Formula, Symmetry, Functional, Bulk modulus [GPa]
Ta5Pd, #65, EAM (force field), 184